Calculated properties

Compound  System  Functional  Remark  Result
polar orthorhombic HfO2 (space group 29) with cation-site Sc at 6.25% and compensating O vacancies on 1.56% of the O sublattice  film orientation (001), biaxial strain +3%, alloy model: one Hf30Sc2O63 SQS, domain state: single, tensor axes: 1 = long axis, 3 = P direction from the fluorite reference  r2SCAN+rVV10  not checked against measurements  e33 -2.34 C m⁻²; e31 -3.83 C m⁻²; e32 -2.07 C m⁻²; e15 -0.76 C m⁻²; e24 0.25 C m⁻²
w-AlN with 6.25% Zr and 2.08% compensating vacancies on the cation sublattice  film orientation (0001), 0% biaxial strain, single quasi-random Al44Zr3N48 supercell, mono-domain  DFT-LDA  not checked against measurements  e33 2.24 C m⁻²; e31 -0.68 C m⁻²; e15 -0.32 C m⁻²; effective thin-film piezoelectric coefficient e31,f -1.54 C m⁻²
wurtzite AlN with Sc on 33.3% of the cation sites  stress-free, one quasi-random Al32Sc16N48 cell, single domain  r2SCAN+rVV10  -  e33 2.52 C m⁻²; e31 -0.75 C m⁻²; e15 -0.24 C m⁻²; effective thin-film piezoelectric coefficient e31,f -2.38 C m⁻²
ZrO2:(Sr,W) in the polar Pca2₁ phase, on 3.12% and 3.12% of cation sites respectively  fully relaxed, one Zr30SrWO64 special quasirandom structure (SQS), single-domain, x_1 along the long axis and x_3 along P, with P referenced to fluorite  DFT-LDA  not checked against measurements  e33 -1.90 C m⁻²; e31 -1.53 C m⁻²; e32 -1.71 C m⁻²; e15 -0.19 C m⁻²; e24 0.81 C m⁻²
Lu-substituted wurtzite GaN (16.7% cation-site substitution)  film orientation (0001), -3% biaxial strain, single quasi-random Ga40Lu8N48 supercell, mono-domain  DFT-LDA  not checked against measurements  e33 0.60 C m⁻²; e31 -0.65 C m⁻²; e15 -0.49 C m⁻²; effective thin-film piezoelectric coefficient e31,f -0.87 C m⁻²
Al0.75Sc0.25N (wurtzite), Mg content 2.08% and Hf content 2.08% of cation sites  zero stress, single Al34Sc12HfMgN48 SQS, monodomain state  r2SCAN+rVV10  not checked against measurements  e33 2.27 C m⁻²; e31 -0.71 C m⁻²; e15 -0.28 C m⁻²; effective thin-film piezoelectric coefficient e31,f -1.93 C m⁻²
GaN (wurtzite), Sr content 25% and Hf content 25% of cation sites  zero stress, single Ga24Sr12Hf12N48 SQS, monodomain state  GGA-PBEsol  not checked against measurements  e33 1.63 C m⁻²; e31 -0.45 C m⁻²; e15 -0.28 C m⁻²; effective thin-film piezoelectric coefficient e31,f -1.43 C m⁻²
AlN (wurtzite), Ca content 4.17% and Ti content 4.17% of cation sites  zero stress, single Al44Ca2Ti2N48 SQS, monodomain state  DFT-LDA  not checked against measurements  e33 1.77 C m⁻²; e31 -0.65 C m⁻²; e15 -0.35 C m⁻²; effective thin-film piezoelectric coefficient e31,f -1.31 C m⁻²
Y-substituted wurtzite GaN (33.3% cation-site substitution)  film orientation (0001), -1% biaxial strain, single quasi-random Ga32Y16N48 supercell, mono-domain  r2SCAN+rVV10  not checked against measurements  e33 1.63 C m⁻²; e31 -0.76 C m⁻²; e15 -0.48 C m⁻²; effective thin-film piezoelectric coefficient e31,f -1.64 C m⁻²
Hf0.5Zr0.5O2:Sn (polar orthorhombic, Pca2_1) with Sn on 6.25% of cation sites and 3.12% of O sites vacant, the vacancies uncompensated  fully relaxed, one Hf15Zr15Sn2O62 special quasirandom structure (SQS), single-domain, x_1 along the long axis and x_3 along P, with P referenced to fluorite  HSE06 hybrid DFT  not checked against measurements  e33 -1.11 C m⁻²; e31 -1.97 C m⁻²; e32 -1.66 C m⁻²; e15 -0.42 C m⁻²; e24 0.53 C m⁻²
Al0.75Sc0.25N (wurtzite), Zn content 2.08% and Zr content 2.08% of cation sites  zero stress, single Al34Sc12ZrZnN48 SQS, monodomain state  HSE06 hybrid DFT  not checked against measurements  e33 2.25 C m⁻²; e31 -0.69 C m⁻²; e15 -0.28 C m⁻²; effective thin-film piezoelectric coefficient e31,f -1.89 C m⁻²
polar orthorhombic HfO2 (space group 29) with cation-site Sr at 3.12% and compensating O vacancies on 1.56% of the O sublattice  film orientation (001), biaxial strain +1%, alloy model: one Hf31SrO63 SQS, domain state: single, tensor axes: 1 = long axis, 3 = P direction from the fluorite reference  GGA-PBEsol  not checked against measurements  e33 -1.61 C m⁻²; e31 -2.00 C m⁻²; e32 -1.60 C m⁻²; e15 -0.38 C m⁻²; e24 0.51 C m⁻²
AlN (wurtzite), Mg content 8.33% and Ti content 8.33% of cation sites  film orientation (0001), +1% biaxial strain, single quasi-random Al40Mg4Ti4N48 supercell, mono-domain  r2SCAN+rVV10  not checked against measurements  e33 2.08 C m⁻²; e31 -0.55 C m⁻²; e15 -0.20 C m⁻²; effective thin-film piezoelectric coefficient e31,f -1.39 C m⁻²
Hf0.5Zr0.5O2:(Lu,Ta) in the polar Pca2₁ phase, on 3.12% and 3.12% of cation sites respectively  fully relaxed, one Hf15Zr15LuTaO64 special quasirandom structure (SQS), single-domain, x_1 along the long axis and x_3 along P, with P referenced to fluorite  GGA-PBEsol  not checked against measurements  e33 -1.43 C m⁻²; e31 -1.63 C m⁻²; e32 -1.57 C m⁻²; e15 -0.25 C m⁻²; e24 0.73 C m⁻²
wurtzite AlN with In on 33.3% of the cation sites  (0001) film at +2% biaxial strain, one quasi-random Al32In16N48 cell, single domain  GGA-PBEsol  not checked against measurements  e33 1.66 C m⁻²; e31 -0.49 C m⁻²; e15 -0.28 C m⁻²; effective thin-film piezoelectric coefficient e31,f -1.08 C m⁻²
wurtzite GaN with Gd on 16.7% of the cation sites  (0001) film at 0% biaxial strain, one quasi-random Ga40Gd8N48 cell, single domain  GGA-PBEsol  not checked against measurements  e33 1.20 C m⁻²; e31 -0.54 C m⁻²; e15 -0.33 C m⁻²; effective thin-film piezoelectric coefficient e31,f -1.02 C m⁻²
AlN (wurtzite), Mg content 25% and Si content 25% of cation sites  zero stress, single Al24Mg12Si12N48 SQS, monodomain state  HSE06 hybrid DFT  not checked against measurements  e33 1.48 C m⁻²; e31 -0.55 C m⁻²; e15 -0.29 C m⁻²; effective thin-film piezoelectric coefficient e31,f -1.02 C m⁻²
In-substituted wurtzite GaN (16.7% cation-site substitution)  film orientation (0001), +1% biaxial strain, single quasi-random Ga40In8N48 supercell, mono-domain  GGA-PBEsol  not checked against measurements  e33 0.96 C m⁻²; e31 -0.37 C m⁻²; e15 -0.27 C m⁻²; effective thin-film piezoelectric coefficient e31,f -0.63 C m⁻²
wurtzite AlN with Zn on 6.25% of the cation sites and compensating vacancies on 2.08% of the N sites  zero stress, single Al45Zn3N47 SQS, monodomain state  r2SCAN+rVV10  not checked against measurements  e33 1.56 C m⁻²; e31 -0.56 C m⁻²; e15 -0.32 C m⁻²; effective thin-film piezoelectric coefficient e31,f -1.03 C m⁻²
w-AlN with 8.33% P on the anion sublattice  single-domain configuration, supercell of Al48P4N44, σij = 0 for all components  DFT-LDA  not checked against measurements  e33 1.66 C m⁻²; e31 -0.56 C m⁻²; e15 -0.33 C m⁻²; effective thin-film piezoelectric coefficient e31,f -1.04 C m⁻²
wurtzite AlN with Mg on 4.17% of the cation sites and Ge on 4.17% of the cation sites  stress-free, one quasi-random Al44Mg2Ge2N48 cell, single domain  r2SCAN+rVV10  not checked against measurements  e33 1.48 C m⁻²; e31 -0.59 C m⁻²; e15 -0.32 C m⁻²; effective thin-film piezoelectric coefficient e31,f -1.01 C m⁻²
wurtzite ZnO with Ca on 8.33% of the cation sites  (0001) film at -3% biaxial strain, one quasi-random Zn44Ca4O48 cell, single domain  GGA-PBEsol  not checked against measurements  e33 0.92 C m⁻²; e31 -0.80 C m⁻²; e15 -0.61 C m⁻²; effective thin-film piezoelectric coefficient e31,f -1.24 C m⁻²
polar orthorhombic ZrO2 (space group 29) with cation-site Nd at 6.25% and compensating O vacancies on 1.56% of the O sublattice  fully relaxed, one Zr30Nd2O63 special quasirandom structure (SQS), single-domain, x_1 along the long axis and x_3 along P, with P referenced to fluorite  r2SCAN meta-GGA  not checked against measurements  e33 -1.51 C m⁻²; e31 -1.79 C m⁻²; e32 -1.89 C m⁻²; e15 -0.31 C m⁻²; e24 0.69 C m⁻²
Al,Y-codoped polar orthorhombic (Pca2_1) ZrO2 with Al on 3.12% and Y on 3.12% of the cation sites and compensating vacancies on 1.56% of the O sites  fully relaxed, one Zr30AlYO63 special quasirandom structure (SQS), single-domain, x_1 along the long axis and x_3 along P, with P referenced to fluorite  HSE06 hybrid DFT  not checked against measurements  e33 -1.39 C m⁻²; e31 -2.00 C m⁻²; e32 -1.66 C m⁻²; e15 -0.29 C m⁻²; e24 0.70 C m⁻²
ZrO2 in the polar orthorhombic Pca2_1 structure with Ce replacing 6.25% of the cations, the dopants filling adjacent (001) cation planes of the polar phase in turn  zero stress, Zr30Ce2O64 supercell, single domain, axis 1 ∥ long axis, axis 3 ∥ P (fluorite reference)  HSE06 hybrid DFT  not checked against measurements  e33 -1.50 C m⁻²; e31 -2.02 C m⁻²; e32 -1.87 C m⁻²; e15 -0.30 C m⁻²; e24 0.65 C m⁻²
wurtzite GaN with In on 33.3% of the cation sites  (0001) film at 0% biaxial strain, one quasi-random Ga32In16N48 cell, single domain  DFT-LDA  not checked against measurements  e33 0.98 C m⁻²; e31 -0.53 C m⁻²; e15 -0.37 C m⁻²; effective thin-film piezoelectric coefficient e31,f -0.83 C m⁻²
HfO2 in the polar orthorhombic Pca2_1 structure with Ce replacing 12.5% of the cations, the dopants filling adjacent (001) cation planes of the polar phase in turn  zero stress, Hf28Ce4O64 supercell, single domain, axis 1 ∥ long axis, axis 3 ∥ P (fluorite reference)  DFT-LDA  not checked against measurements  e33 -1.59 C m⁻²; e31 -1.05 C m⁻²; e32 -1.45 C m⁻²; e15 -0.03 C m⁻²; e24 0.68 C m⁻²
cation–anion codoped Pca2₁ HfO2 (Ta on 6.25% of cation sites, N on 3.12% of anion sites)  fully relaxed, one Hf30Ta2O62N2 special quasirandom structure (SQS), single-domain, x_1 along the long axis and x_3 along P, with P referenced to fluorite  GGA-PBEsol  not checked against measurements  e33 -1.28 C m⁻²; e31 -1.75 C m⁻²; e32 -1.50 C m⁻²; e15 -0.30 C m⁻²; e24 0.73 C m⁻²
HfO2 in the polar orthorhombic Pca2_1 structure with Ce replacing 6.25% of the cations, the dopants filling adjacent (001) cation planes of the polar phase in turn  zero stress, Hf30Ce2O64 supercell, single domain, axis 1 ∥ long axis, axis 3 ∥ P (fluorite reference)  DFT-LDA  not checked against measurements  e33 -1.62 C m⁻²; e31 -1.25 C m⁻²; e32 -1.43 C m⁻²; e15 -0.12 C m⁻²; e24 0.71 C m⁻²
B-substituted wurtzite GaN (8.33% cation-site substitution)  film orientation (0001), +1% biaxial strain, single quasi-random Ga44B4N48 supercell, mono-domain  GGA-PBEsol  not checked against measurements  e33 0.76 C m⁻²; e31 -0.29 C m⁻²; e15 -0.20 C m⁻²; effective thin-film piezoelectric coefficient e31,f -0.48 C m⁻²
wurtzite Al0.75Sc0.25N with Si on 6.25% of the cation sites and compensating vacancies on 2.08% of the cation sites  stress-free, one quasi-random Al32Sc12Si3N48 cell, single domain  HSE06 hybrid DFT  not checked against measurements  e33 2.23 C m⁻²; e31 -0.58 C m⁻²; e15 -0.27 C m⁻²; effective thin-film piezoelectric coefficient e31,f -1.68 C m⁻²
ZrO2:(Gd,Nb) in the polar Pca2₁ phase, on 6.25% and 6.25% of cation sites respectively  fully relaxed, one Zr28Gd2Nb2O64 special quasirandom structure (SQS), single-domain, x_1 along the long axis and x_3 along P, with P referenced to fluorite  DFT-LDA  not checked against measurements  e33 -1.88 C m⁻²; e31 -1.33 C m⁻²; e32 -1.76 C m⁻²; e15 -0.18 C m⁻²; e24 0.84 C m⁻²